Computed values

r²SCAN+rVV10 run on Ba2LaInSe5 (Cmc2_1) finished: formation energy = -1.95 eV atom⁻¹
DFT-r2SCAN run on TlPaWO6 (Imma) finished: formation energy = -2.64 eV atom⁻¹
DFT-r2SCAN run on Gd2W4O15 (P-1) finished: formation energy = -2.71 eV atom⁻¹
r²SCAN+U run on Cu3MgCo4O12 (Im-3) finished: formation energy = -1.04 eV atom⁻¹
DFT-r2SCAN run on Sr2Rh3ZnGa4 (P-4m2) finished: formation energy = -0.60 eV atom⁻¹
DFT-r2SCAN run on Pd6Ag3Sb (P2_1/m) finished: formation energy = -0.20 eV atom⁻¹
DFT-r2SCAN run on VCrIrPt (Pmmm) finished: formation energy = -0.47 eV atom⁻¹
DFT-r2SCAN run on MgHf8 (I4/mmm) finished: formation energy = 0.07 eV atom⁻¹
DFT-r2SCAN run on Co5Pd (Cmmm) finished: formation energy = 0.05 eV atom⁻¹
DFT-r2SCAN run on HfWZn4 (F-43m) finished: formation energy = -0.12 eV atom⁻¹
DFT-r2SCAN run on Rh(Se2O5)(SeO4) (Cc) finished: formation energy = -0.63 eV atom⁻¹
r²SCAN+rVV10 run on BaCu2SnSe3S (P1) finished: formation energy = -0.86 eV atom⁻¹
r²SCAN+rVV10 run on Y4GaTeSe2 (P2/m) finished: formation energy = -1.63 eV atom⁻¹
r²SCAN+rVV10 run on Tl3USb2Se6 (C2/m) finished: formation energy = -0.65 eV atom⁻¹
r²SCAN+rVV10 run on MoTe3SeBr (P-1) finished: formation energy = -0.36 eV atom⁻¹
DFT-r2SCAN run on Ti3Rh2 (P4/mmm) finished: formation energy = -0.66 eV atom⁻¹
DFT-r2SCAN run on AgGa2Al2 (R-3m) finished: formation energy = 0.08 eV atom⁻¹
DFT-r2SCAN run on Y2Ni2Zn3 (C2/m) finished: formation energy = -0.43 eV atom⁻¹
r²SCAN+rVV10 run on La2Ag5Cl12 (P-1) finished: formation energy = -1.54 eV atom⁻¹
r²SCAN+rVV10 run on Cs2TaBr2Cl4 (I4/mmm) finished: formation energy = -1.89 eV atom⁻¹
r²SCAN+rVV10 run on C14H12BrNO2 (Pc) finished: formation energy = -0.11 eV atom⁻¹
DFT-r2SCAN run on Ag2ZnPdF6 (P2_1/c) finished: formation energy = -1.66 eV atom⁻¹
r²SCAN+rVV10 run on SrSnSe3 (P2_1/c) finished: formation energy = -1.14 eV atom⁻¹
DFT-r2SCAN run on Rh13Pt3 (Amm2) finished: formation energy = -0.01 eV atom⁻¹